Simulation summary

1. substitutional Ni on a Si site at the C54 TiSi₂(001)/bilayer graphene coincidence interface, one solute atom per 0.59 nm² of interface, 1:4 surface-cell coincidence, in-plane rotation of 0.1°, in-plane strains of -2.8% and -3.4% in the graphene, a the shortest and c the longest lattice vector: r2SCAN+rVV10 (remark: not checked against measurements; an idealized interface, with no sites tried inside the graphene; the fracture surfaces are metastable) free-surface segregation energy from a substitutional site in bulk TiSi₂ (negative if bound), solute on the TiSi₂ fracture surface -2.16 eV
2. substitutional P_Si at the coincidence-site interface of C54-structure TiSi₂(001) with TiN(111) terminated by Ti, one solute atom in 1.38 nm², cells matched 7:19 at the surfaces, in-plane twist 4.2°, TiN strains -3.1% and -3.6%, abc setting ordered shortest to longest: DFT-r2SCAN (remark: not checked against measurements; an idealized interface, with no sites tried inside the TiN; may not be fully relaxed; the host has moments that may be an artifact; the interface was relaxed in a higher electronic state; the conductor would break within itself first) solute energy on the TiN fracture surface minus that on a substitutional site in bulk TiSi₂ -1.13 eV